Calculated properties

SrSb2 in Pnma, No. 62 / r²SCAN+rVV10 / interband imaginary permittivity ε″ at 0.5 eV 7.5 / interband imaginary permittivity ε″ at 0.75 eV 8.4 / interband imaginary permittivity ε″ at 1 eV 10 / interband imaginary permittivity ε″ at 1.25 eV 11 / interband imaginary permittivity ε″ at 1.5 eV 16 / interband imaginary permittivity ε″ at 2 eV 18
In4Pt4Y in P63/mmc, No. 194 / DFT (r2SCAN) / interband imaginary permittivity ε″ at 3 eV 10 / interband imaginary permittivity ε″ at 5 eV 8.3
Ir5TiY4 in P4/mmm, No. 123 / DFT (r2SCAN) / interband imaginary permittivity ε″ at 0.5 eV 94 / interband imaginary permittivity ε″ at 0.75 eV 81 / interband imaginary permittivity ε″ at 1 eV 53 / interband imaginary permittivity ε″ at 1.25 eV 34 / interband imaginary permittivity ε″ at 1.5 eV 23 / interband imaginary permittivity ε″ at 2 eV 14
Rh3TaTi4 in P4/mmm, No. 123 / DFT (r2SCAN) / interband imaginary permittivity ε″ at 3 eV 18 / interband imaginary permittivity ε″ at 5 eV 11
Sn4SbSeS2 in P2/m / r²SCAN+rVV10 / interband imaginary permittivity ε″ at 0.5 eV 28 / interband imaginary permittivity ε″ at 0.75 eV 12 / interband imaginary permittivity ε″ at 1 eV 12 / interband imaginary permittivity ε″ at 1.25 eV 16 / interband imaginary permittivity ε″ at 1.5 eV 31 / interband imaginary permittivity ε″ at 2 eV 41
Ga2Ni2ScY in P-3m1, No. 164 / DFT (r2SCAN) / interband imaginary permittivity ε″ at 0.5 eV 63 / interband imaginary permittivity ε″ at 0.75 eV 26 / interband imaginary permittivity ε″ at 1 eV 24 / interband imaginary permittivity ε″ at 1.25 eV 26 / interband imaginary permittivity ε″ at 1.5 eV 22 / interband imaginary permittivity ε″ at 2 eV 13
Gd2GaGe in Amm2 / DFT (r2SCAN) / interband imaginary permittivity ε″ at 0.5 eV 8.9 / interband imaginary permittivity ε″ at 0.75 eV 9.0 / interband imaginary permittivity ε″ at 1 eV 12 / interband imaginary permittivity ε″ at 1.25 eV 13 / interband imaginary permittivity ε″ at 1.5 eV 13 / interband imaginary permittivity ε″ at 2 eV 16
Bi4SnSr2 in I4/mmm, No. 139 / r²SCAN+rVV10 / interband imaginary permittivity ε″ at 0.5 eV 96 / interband imaginary permittivity ε″ at 0.75 eV 40 / interband imaginary permittivity ε″ at 1 eV 24 / interband imaginary permittivity ε″ at 1.25 eV 19 / interband imaginary permittivity ε″ at 1.5 eV 17 / interband imaginary permittivity ε″ at 2 eV 8.9
Er3Os in Pnma / DFT (r2SCAN) / interband imaginary permittivity ε″ at 0.5 eV 71 / interband imaginary permittivity ε″ at 0.75 eV 49 / interband imaginary permittivity ε″ at 1 eV 37 / interband imaginary permittivity ε″ at 1.25 eV 25 / interband imaginary permittivity ε″ at 1.5 eV 18 / interband imaginary permittivity ε″ at 2 eV 20
IrSrGeSi2 in I4mm, No. 107 / DFT (r2SCAN) / interband imaginary permittivity ε″ at 3 eV 14 / interband imaginary permittivity ε″ at 5 eV 8.8
Sc4Pt2Zn5 in P2/m / DFT (r2SCAN) / interband imaginary permittivity ε″ at 3 eV 10 / interband imaginary permittivity ε″ at 5 eV 9.5
SnTi2C MAX phase in P63/mmc, No. 194 / DFT (r2SCAN) / interband imaginary permittivity ε″ at 0.5 eV 29 / interband imaginary permittivity ε″ at 0.75 eV 43 / interband imaginary permittivity ε″ at 1 eV 22 / interband imaginary permittivity ε″ at 1.25 eV 17 / interband imaginary permittivity ε″ at 1.5 eV 17 / interband imaginary permittivity ε″ at 2 eV 17
Ru12Mg2P7 in P-6, No. 174 / DFT (r2SCAN) / interband imaginary permittivity ε″ at 0.5 eV 29 / interband imaginary permittivity ε″ at 0.75 eV 37 / interband imaginary permittivity ε″ at 1 eV 33 / interband imaginary permittivity ε″ at 1.25 eV 32 / interband imaginary permittivity ε″ at 1.5 eV 31 / interband imaginary permittivity ε″ at 2 eV 24
Sn4In2NiY2 in Cmmm, No. 65 / DFT (r2SCAN) / interband imaginary permittivity ε″ at 0.5 eV 66 / interband imaginary permittivity ε″ at 0.75 eV 43 / interband imaginary permittivity ε″ at 1 eV 30 / interband imaginary permittivity ε″ at 1.25 eV 30 / interband imaginary permittivity ε″ at 1.5 eV 23 / interband imaginary permittivity ε″ at 2 eV 20
Al8GaAu4La in I4/mmm, No. 139 / DFT (r2SCAN) / interband imaginary permittivity ε″ at 3 eV 15 / interband imaginary permittivity ε″ at 5 eV 6.7
Rh12Ba2Si7 in P-6, No. 174 / DFT (r2SCAN) / interband imaginary permittivity ε″ at 0.5 eV 71 / interband imaginary permittivity ε″ at 0.75 eV 44 / interband imaginary permittivity ε″ at 1 eV 40 / interband imaginary permittivity ε″ at 1.25 eV 37 / interband imaginary permittivity ε″ at 1.5 eV 29 / interband imaginary permittivity ε″ at 2 eV 22
Pb3Ba9N2 in P-3m1, No. 164 / DFT (r2SCAN) / interband imaginary permittivity ε″ at 0.5 eV 12 / interband imaginary permittivity ε″ at 0.75 eV 12 / interband imaginary permittivity ε″ at 1 eV 12 / interband imaginary permittivity ε″ at 1.25 eV 11 / interband imaginary permittivity ε″ at 1.5 eV 11 / interband imaginary permittivity ε″ at 2 eV 19
NdRu4B4 in I41/acd / DFT (r2SCAN) / interband imaginary permittivity ε″ at 0.5 eV 39 / interband imaginary permittivity ε″ at 0.75 eV 24 / interband imaginary permittivity ε″ at 1 eV 28 / interband imaginary permittivity ε″ at 1.25 eV 35 / interband imaginary permittivity ε″ at 1.5 eV 33 / interband imaginary permittivity ε″ at 2 eV 28
Sn3ZnSr in I4mm, No. 107 / DFT (r2SCAN) / interband imaginary permittivity ε″ at 0.5 eV 44 / interband imaginary permittivity ε″ at 0.75 eV 20 / interband imaginary permittivity ε″ at 1 eV 11 / interband imaginary permittivity ε″ at 1.25 eV 8.8 / interband imaginary permittivity ε″ at 1.5 eV 11 / interband imaginary permittivity ε″ at 2 eV 25
Y2PtSi3 in P6/mmm / DFT (r2SCAN) / interband imaginary permittivity ε″ at 3 eV 15 / interband imaginary permittivity ε″ at 5 eV 7.8
Pt9Nb2Mg in P4/mmm, No. 123 / DFT (r2SCAN) / interband imaginary permittivity ε″ at 0.5 eV 23 / interband imaginary permittivity ε″ at 0.75 eV 34 / interband imaginary permittivity ε″ at 1 eV 45 / interband imaginary permittivity ε″ at 1.25 eV 38 / interband imaginary permittivity ε″ at 1.5 eV 34 / interband imaginary permittivity ε″ at 2 eV 35
inverse Heusler CoFe2Ti / DFT (r2SCAN) / interband imaginary permittivity ε″ at 3 eV 19 / interband imaginary permittivity ε″ at 5 eV 7.2
Mn12Er in I-4m2, No. 119 / DFT (r2SCAN) / interband imaginary permittivity ε″ at 0.5 eV 32 / interband imaginary permittivity ε″ at 0.75 eV 41 / interband imaginary permittivity ε″ at 1 eV 36 / interband imaginary permittivity ε″ at 1.25 eV 33 / interband imaginary permittivity ε″ at 1.5 eV 27 / interband imaginary permittivity ε″ at 2 eV 17
Ir2WTa in Pmmm, No. 47 / DFT (r2SCAN) / interband imaginary permittivity ε″ at 0.5 eV 20 / interband imaginary permittivity ε″ at 0.75 eV 16 / interband imaginary permittivity ε″ at 1 eV 12 / interband imaginary permittivity ε″ at 1.25 eV 9.4 / interband imaginary permittivity ε″ at 1.5 eV 13 / interband imaginary permittivity ε″ at 2 eV 22